At the r2SCAN+rVV10 level, triclinic C₁₅H₁₄Cl₂CuN₆O₂ in P1̄ shows an electron density of states mass of 12 m_e, an effective density of conduction states at 300 K of 9.9e+20 per cm³, a distance to the next conduction band of its spin of 0.17 eV, a distance to the conduction bottom of the other spin of 1.53 eV, a hole density of states mass of 15 m_e and an effective density of valence states at 300 K of 1.4e+21 per cm³. At the r2SCAN+rVV10 level, K2PaS3 in C2/m shows an electron density of states mass of 9.1 m_e, an effective density of conduction states at 300 K of 6.8e+20 per cm³, a distance to the next conduction band of its spin of 0.01 eV, a hole density of states mass of 31 m_e, an effective density of valence states at 300 K of 4.2e+21 per cm³ and a distance to the next valence band of its spin of 2.34 eV. According to r2SCAN+rVV10, tetragonal Rb₄CrSe₄ in P4₂/nmc has an electron density of states mass of 5.1 m_e, an effective density of conduction states at 300 K of 2.9e+20 per cm³, a distance to the next conduction band of its spin of 0.00 eV, a distance to the conduction bottom of the other spin of 1.00 eV, a hole mass of 3.1 m_e and a hole density of states mass of 1.8 m_e. According to r²SCAN, PuTaN3 in Pnma has an electron density of states mass of 1.5 m_e, an effective density of conduction states at 300 K of 4.7e+19 per cm³, a distance to the next conduction band of its spin of 0.03 eV, a hole mass of 0.53 m_e, a hole density of states mass of 0.47 m_e and an effective density of valence states at 300 K of 8.2e+18 per cm³.